DFT results

1. Y4Ba3O9 (R3, no. 146): AM05 (remark: doubtful: it includes the strain energy of another functional's geometry) heat of formation -3.30 eV per atom
2. CrLiBr4 (P2/m, no. 10), sheet, 1 layer: hybrid DFT (HSE06) (remark: doubtful: it includes the strain energy of another functional's geometry) heat of formation -1.32 eV per atom
3. GaAlSTeSe (P1): DFT (r2SCAN) heat of formation -0.77 eV per atom
4. Y6SbTe3S2 (C2/m, no. 12): DFT-PBEsol heat of formation -1.62 eV per atom
5. SnTiBa2O6 (Fm-3m, no. 225): DFT (r2SCAN) heat of formation -2.98 eV per atom
6. TaNbMnB4 (Imm2): DFT (r2SCAN) heat of formation -0.70 eV per atom
7. PbSbO2I (Cmcm, no. 63): DFT (LDA) heat of formation -1.29 eV per atom
8. GaAlSiO5 (Cmc2_1, no. 36): hybrid DFT (HSE06) (remark: doubtful: it includes the strain energy of another functional's geometry) heat of formation -2.57 eV per atom
9. MnNaCs2H6 (P-3m1, no. 164): MS0 (remark: doubtful: it includes the strain energy of another functional's geometry) heat of formation -0.31 eV per atom
10. Ga4PtY (Cmcm, no. 63): PET-MAD-S 1.6 (machine-learned potential) heat of formation -0.71 eV per atom
11. Bi3PtBa (Pmn2_1, no. 31): SevenNet-l3i5 (machine-learned potential) heat of formation -0.52 eV per atom
12. Sc3YCNS2 (C2/m, no. 12): DFT (LDA) (remark: doubtful: it includes the strain energy of another functional's geometry) heat of formation -1.86 eV per atom